[PBE] orthorhombic ZnSiN2 (Pna21) (remark: doubtful: it includes the strain energy of another functional's geometry): E_f = -0.72 eV per atom
[PET-OMat-S (machine-learned potential)] TiWC2 (R-3m): V/N = 10.3 Å³ per atom
[HSE06] ordered AlSe0.5S0.5 (R3m): computed largest eigenvalue gap in the neighborhood of the Fermi level = 1.975 eV, computed HOMO-LUMO energy gap ΔEHL = 1.975 eV
[LDA (VWN)] TaWS3Se (P3m1), substitutional Sb on the S site (site 3 of 6), Sb doping level: 16.7%: density of electronic states g(E) within roughly 0.4 eV on either side of the Fermi level = 0.306 states/eV per atom
[LDA] CdH2O2 (P-3m1), neutral H monovacancy, pure-element reservoirs, 30-atom supercell (remark: doubtful: it includes the strain energy of another functional's geometry): energy of formation = 3.09 eV
[PBE] Pt (Fm-3m): ħω_p (directional average) = 8.481 eV, ⟨ρλ⟩ (orientational average) = 3.592 10⁻¹⁶ Ω m² [measured: plasma energy 5.1 eV]
[PET-OMAD-S (machine-learned potential)] Ta2WMo2 (C2/m): frequency of the lowest Γ-point optical mode (negative values denote imaginary frequencies) = 113.5 cm-1
[PBEsol] Sc2AlGaSiO8 (Cm): V/N = 10.4 Å³ per atom
[HSE06@PBE] Ga2Al3P5 (Cm), (010) surface, 7.7 Å film: ionization potential = 6.09 eV
[PBEsol] ordered MgS0.875Se0.125 (P3m1), neutral S monovacancy (site 6 of 7), pure-element reservoirs, 48-atom supercell: energy of formation = 4.21 eV
[MACE-MPA-0 (machine-learned potential)] MgB2TiO6 (R-3), Zr substituting for Ti, 1 in 4: substitution energy = -0.88 eV
[r2SCAN] CdHgSSe(11-20) surface (R3m), 4.3 Å thick film: average distance from each atom to its closest neighbor = 2.508 Å, distance between the top and bottom atomic planes of the slab = 2.755 Å, minimum interatomic distance = 2.470 Å